DFT results

Calculations on a substrate-free Hf0.5Zr0.5O2 film with a thickness of 8 cation layers, cut parallel to the (101) plane of the polar Pca21 crystal (c-axis polarization, plane-by-plane Hf/Zr alternation, 2 extra F⁻ on the + surface and as many F in place of O on the − surface per 37 Å² cell) with LDA on r2SCAN+rVV10 geometries (remark: not checked against measurements; includes the effect of the field from its faces' net charge; it may have no barrier to the lower form; only metastable) yield an excess energy per surface area (mean of both faces, relative to the crystal and free HF and H2O at 0 K) of 0.834 J/m², an energy relative to the bulk monoclinic (P21/c) phase and free HF and H2O at 0 K of 282.9 meV per cation and an energy change from the bare film (per pair of charges put on the faces, taking up HF and giving off H2O, negative if favorable) of -2.806 eV. With r2SCAN on r2SCAN+rVV10 geometries, we obtain for a substrate-free ZrO2 film with a thickness of 6 cation layers, cut parallel to the (001) plane of the polar Pca21 crystal (bulk P ∥ c, 2 HF/face taken up in a 27 Å² cell, P+ and P− faces as cut) (remark: not checked against measurements; the film left that phase as it relaxed, and what it became depends on the search) an excess energy per surface area (mean of both faces, relative to the crystal and free HF at 0 K) of -1.130 J/m² and an energy relative to the bulk monoclinic (P21/c) phase and free HF at 0 K of -263.9 meV per cation. With HSE06 on r2SCAN+rVV10 geometries, we obtain for an unsupported r-HfO2(111) film (R3, 3 cation layers) (planes indexed in a 5.1 Å × 5.1 Å × 5.1 Å cell, no surface passivation, +/− faces refer to the polarization as cleaved) (remark: not checked against measurements; the film left that phase as it relaxed, and what it became depends on the search) an excess energy per surface area (mean of both faces, relative to the crystal) of 1.019 J/m², an energy relative to the bulk monoclinic (P21/c) phase of 678.0 meV per cation and a vacuum level at the polarization's positive face minus that at its negative face of 0.00 eV. With HSE06 on r2SCAN+rVV10 geometries, we obtain for an unsupported (100) slab of rutile TiO2 (space group P42/mnm) containing 2 cation layers (bare surfaces) (remark: not checked against measurements; the film left that phase as it relaxed, and what it became depends on the search) an excess energy per surface area (mean of both faces, relative to the crystal) of 0.692 J/m² and a magnitude of the difference between its faces' vacuum levels of 0.00 eV. With r2SCAN+rVV10, we obtain for an unsupported (0001) nanosheet of 6 cation layers taken from the wurtzite polymorph of AlN (P6_3mc) (adsorption of OH⁻ at the positive polar face and H⁺ at the opposite face, each at an areal density of 2 per 33 Å², 2×2 cell) (remark: not checked against measurements; unsure, as the film's gap is nearly or fully closed in r2SCAN+rVV10; includes the effect of the field from its faces' net charge) an excess energy per surface area (mean of both faces, relative to the crystal and free H2O at 0 K) of 1.050 J/m², an energy relative to the bulk wurtzite (P63mc) phase and free H2O at 0 K of 182.0 meV per cation and an energy change from the bare film (per pair of charges put on the faces, taking up H2O, negative if favorable) of -6.142 eV. With PBEsol on r2SCAN+rVV10 geometries, we obtain for a free-standing (001) film of 2 cation layers cut from θ (C2/m) Al2O3 (indexed on a 11.8 × 2.9 × 5.6 Å cell, bare) (remark: not checked against measurements; the film left that phase as it relaxed, and what it became depends on the search) an excess energy per surface area (mean of both faces, relative to the crystal) of 1.142 J/m², an energy relative to the bulk α (corundum, R-3c) phase of 704.0 meV per cation and a magnitude of the difference between its faces' vacuum levels of 0.00 eV. Calculations on an unsupported (0001) nanosheet of 6 cation layers taken from the wurtzite polymorph of ZnO (P6_3mc) (bare, faces named by its polarization as cut) with HSE06 on r2SCAN+rVV10 geometries (remark: not checked against measurements; the film left that phase as it relaxed, and what it became depends on the search) yield an excess energy per surface area (mean of both faces, relative to the crystal) of 1.667 J/m², an energy relative to the bulk wurtzite (P63mc) phase of 313.4 meV per cation and a vacuum level at the polarization's positive face minus that at its negative face of 0.00 eV.